First-principles data

## LaZrBi in P4/nmm
DFT-PBEsol results
volume: 28.4 Å3/atom

## Mg₅In in P-62m
DFT-r2SCAN results
density of states within about 0.2 eV of the Fermi energy: 0.450 states/eV per atom
direction-averaged Drude plasma frequency: 7.123 eV
intraband plasma frequency ωp (E ∥ ab): 7.228 eV
bare c-axis plasma frequency ωp,c: 6.907 eV
⟨ρλ⟩ (orientational average): 10.00 10⁻¹⁶ Ω m²
resistivity–mean free path product in the basal plane: 10.02 10⁻¹⁶ Ω m²

## Sc₃AsS₂ in P-3m1
DFT-HSE06 results
calculated energy gap: 0.00 eV

## Ni₂InSb in P-6m2
DFT-PBEsol results
⟨ρλ⟩ (orientational average): 9.160 10⁻¹⁶ Ω m²
resistivity–mean free path product in the basal plane: 7.249 10⁻¹⁶ Ω m²
ρλ product along [001]: 19.38 10⁻¹⁶ Ω m²
ν_VRH: 0.328
longitudinal sound velocity vl (polycrystalline): 4.657 km/s
polycrystalline transverse sound velocity: 2.355 km/s

## rock-salt TaC in Fm-3m, +3% uniaxial strain along [111]
DFT-HSE06 results
remark: doubtful
total energy per atom referenced to zero strain: 15.51 meV per atom

## La6Te4SO in C2/m
BEEF-vdW results
density of states within about 0.4 eV of the Fermi energy: 0.731 states/eV per atom
energy relative to the composition-weighted average of La₃Te₂S and La₃Te₂O in their P-3m1 forms: 10.59 meV per atom

## LaCo₂As₂ in Fmmm
PBEsol+SOC results
density of states within about 0.4 eV of the Fermi energy: 0.732 states/eV per atom
largest atomic spin magnetic moment: 0.808 Bohr magnetons
largest magnitude of the atomic orbital moment μL: 0.056 Bohr magnetons

## Cd₂Hg₃Te₅ in I-4m2
DFT-PBEsol results
Voigt–Reuss–Hill shear modulus: 14.03 GPa
Hill Young's modulus EH: 37.85 GPa
single-crystal elastic constant C11: 64.94 GPa
single-crystal elastic constant C12: 24.38 GPa
single-crystal elastic constant C13: 36.08 GPa
single-crystal elastic constant C33: 51.93 GPa